Calculated properties

| crystal | space group | system | method | remark | result |
|---|---|---|---|---|---|
| CoNi2Cu2Al5 (110) | P4mm, no. 99 | 6.1 Å film | DFT (r2SCAN) | doubtful | density of electronic states g(E) within roughly 0.2 eV on either side of the Fermi level 0.373 states/eV per atom |
| Ba4SrSn3O12 | Im-3m, no. 229 | neutral Sn vacancy defect (Vac_Sn), 40-atom cell | DFT-PBEsol | - | density of electronic states g(E) within roughly 0.4 eV on either side of the Fermi level 0.943 states/eV per atom |
| Ga3Al2Sb5 | C2 | (100) surface, 14.5 Å film | SOGGA | - | VBM depth below vacuum 4.72 eV |
| La3FeC3 | Cmcm, no. 63 | - | HSE12s | - | calculated bandgap energy 0.00 eV |